Calculated properties

With r2SCAN on HSE06 geometries, we obtain for C on O's site in α-Al2O3 [R-3c] (charge +1, spin 1/2, about C1 symmetry, nucleus: Al with 5 O at 1.85 to 2.00 Å and 1 C at 2.06 Å, 2.06 Å from the atom with the most spin) (remark: this charge is never the stable one; the isotropic part lacks core polarization) a ²⁷Al isotropic hyperfine coupling constant of 43.7 MHz and a ²⁷Al anisotropic hyperfine constant b (A∥ = a + 2b) of 7.15 MHz.